DFT results

Within r2SCAN, ZnGa4Al [C2/c] is found to have an average atomic basin volume of zinc from Bader analysis of 15.5 Å³, an average atomic basin volume of gallium from Bader analysis of 19.2 Å³ and an average atomic basin volume of aluminum from Bader analysis of 12.9 Å³.

Rb3Sn4Br12 [Im-3] was studied in r²SCAN+rVV10, where its average atomic basin volume of rubidium from Bader analysis equals 31.8 Å³, its average atomic basin volume of tin from Bader analysis equals 21.1 Å³ and its average atomic basin volume of bromine from Bader analysis equals 41.1 Å³.

KSc(SO4)2 [P-3m1] was studied in r2SCAN, where its average atomic basin volume of potassium from Bader analysis equals 20.2 Å³, its average atomic basin volume of scandium from Bader analysis equals 8.3 Å³, its average atomic basin volume of sulfur from Bader analysis equals 3.5 Å³ and its average atomic basin volume of oxygen from Bader analysis equals 16.9 Å³.

Within r²SCAN+rVV10, C11H12O5N2 [P1] is found to have an average atomic basin volume of carbon from Bader analysis of 9.2 Å³, an average atomic basin volume of hydrogen from Bader analysis of 5.9 Å³, an average atomic basin volume of oxygen from Bader analysis of 15.8 Å³ and an average atomic basin volume of nitrogen from Bader analysis of 9.9 Å³.

Ho2Au [Pnma] was studied in r2SCAN, where its average atomic basin volume of holmium from Bader analysis equals 19.3 Å³ and its average atomic basin volume of gold from Bader analysis equals 37.7 Å³.

Within r²SCAN+rVV10, K4Na2BiP [P-6m2] is found to have an average atomic basin volume of potassium from Bader analysis of 25.5 Å³, an average atomic basin volume of sodium from Bader analysis of 14.0 Å³, an average atomic basin volume of bismuth from Bader analysis of 78.4 Å³ and an average atomic basin volume of phosphorus from Bader analysis of 65.1 Å³.

Li4FeAsO6 [C2] was studied in r²SCAN+U, where its average atomic basin volume of lithium from Bader analysis equals 2.9 Å³, its average atomic basin volume of iron from Bader analysis equals 7.4 Å³, its average atomic basin volume of arsenic from Bader analysis equals 5.9 Å³ and its average atomic basin volume of oxygen from Bader analysis equals 13.1 Å³.

Mg2ZnAsN [P4/mmm] was studied in r2SCAN, where its average atomic basin volume of magnesium from Bader analysis equals 5.5 Å³, its average atomic basin volume of zinc from Bader analysis equals 12.2 Å³, its average atomic basin volume of arsenic from Bader analysis equals 33.5 Å³ and its average atomic basin volume of nitrogen from Bader analysis equals 15.8 Å³.

Tl2PuO2Cl4 [C2/m] was studied in r²SCAN+U, where its average atomic basin volume of thallium from Bader analysis equals 31.2 Å³, its average atomic basin volume of plutonium from Bader analysis equals 15.8 Å³, its average atomic basin volume of oxygen from Bader analysis equals 17.5 Å³ and its average atomic basin volume of chlorine from Bader analysis equals 30.3 Å³.

Pd8SnAs2 [C2/m] was studied in r2SCAN, where its average atomic basin volume of palladium from Bader analysis equals 16.7 Å³, its average atomic basin volume of tin from Bader analysis equals 16.5 Å³ and its average atomic basin volume of arsenic from Bader analysis equals 13.8 Å³.

Within r²SCAN+rVV10, CdAlBiTe [R3m] is found to have an average atomic basin volume of cadmium from Bader analysis of 25.4 Å³, an average atomic basin volume of aluminum from Bader analysis of 12.2 Å³, an average atomic basin volume of bismuth from Bader analysis of 50.1 Å³ and an average atomic basin volume of tellurium from Bader analysis of 44.3 Å³.

Ba5In2Al3Sn [P-6m2] was studied in r2SCAN, where its average atomic basin volume of barium from Bader analysis equals 31.4 Å³, its average atomic basin volume of indium from Bader analysis equals 39.4 Å³, its average atomic basin volume of aluminum from Bader analysis equals 24.5 Å³ and its average atomic basin volume of tin from Bader analysis equals 63.3 Å³.

Within r²SCAN+U, Rb3CuPd2F9 [C2/m] is found to have an average atomic basin volume of rubidium from Bader analysis of 23.1 Å³, an average atomic basin volume of copper from Bader analysis of 8.8 Å³, an average atomic basin volume of palladium from Bader analysis of 14.1 Å³ and an average atomic basin volume of fluorine from Bader analysis of 13.5 Å³.

YPSe2S2 [P-1] was studied in r²SCAN+rVV10, where its average atomic basin volume of yttrium from Bader analysis equals 15.1 Å³, its average atomic basin volume of phosphorus from Bader analysis equals 12.0 Å³, its average atomic basin volume of selenium from Bader analysis equals 32.0 Å³ and its average atomic basin volume of sulfur from Bader analysis equals 29.2 Å³.

Within r²SCAN+U, brownmillerite Ca2MnFeO5 is found to have an average atomic basin volume of calcium from Bader analysis of 11.6 Å³, an average atomic basin volume of manganese from Bader analysis of 7.6 Å³, an average atomic basin volume of iron from Bader analysis of 10.0 Å³ and an average atomic basin volume of oxygen from Bader analysis of 14.0 Å³.

Within r2SCAN, La3Fe4Si4 [I-43m] is found to have an average atomic basin volume of lanthanum from Bader analysis of 22.0 Å³, an average atomic basin volume of iron from Bader analysis of 13.7 Å³ and an average atomic basin volume of silicon from Bader analysis of 21.8 Å³.

Ti6V2Mo [P-1] was studied in r2SCAN, where its average atomic basin volume of titanium from Bader analysis equals 14.2 Å³, its average atomic basin volume of vanadium from Bader analysis equals 18.9 Å³ and its average atomic basin volume of molybdenum from Bader analysis equals 24.3 Å³.

TlCeCuS3 [Cmcm] was studied in r2SCAN, where its average atomic basin volume of thallium from Bader analysis equals 30.2 Å³, its average atomic basin volume of cerium from Bader analysis equals 18.2 Å³, its average atomic basin volume of copper from Bader analysis equals 13.2 Å³ and its average atomic basin volume of sulfur from Bader analysis equals 28.1 Å³.

Within r²SCAN+rVV10, Fr4HfS4 [I-42m] is found to have an average atomic basin volume of francium from Bader analysis of 44.5 Å³, an average atomic basin volume of hafnium from Bader analysis of 13.9 Å³ and an average atomic basin volume of sulfur from Bader analysis of 40.4 Å³.

CH5ClNO3PZn [P21/c] was studied in r²SCAN+rVV10, where its average atomic basin volume of chlorine from Bader analysis equals 32.5 Å³.

Within r2SCAN, Ga3O3(PO4) [R3m] is found to have an average atomic basin volume of gallium from Bader analysis of 7.8 Å³, an average atomic basin volume of phosphorus from Bader analysis of 2.6 Å³ and an average atomic basin volume of oxygen from Bader analysis of 13.6 Å³.

La2NpS5 [Pnma] was studied in r2SCAN, where its average atomic basin volume of lanthanum from Bader analysis equals 20.5 Å³, its average atomic basin volume of neptunium from Bader analysis equals 18.6 Å³ and its average atomic basin volume of sulfur from Bader analysis equals 25.8 Å³.

Within r2SCAN, NbIrCuGa [F-43m] is found to have an average atomic basin volume of niobium from Bader analysis of 12.8 Å³, an average atomic basin volume of iridium from Bader analysis of 20.9 Å³, an average atomic basin volume of copper from Bader analysis of 12.1 Å³ and an average atomic basin volume of gallium from Bader analysis of 12.6 Å³.

RbI3O8 [P-4] was studied in r²SCAN+rVV10, where its average atomic basin volume of rubidium from Bader analysis equals 23.8 Å³, its average atomic basin volume of iodine from Bader analysis equals 16.4 Å³ and its average atomic basin volume of oxygen from Bader analysis equals 16.2 Å³.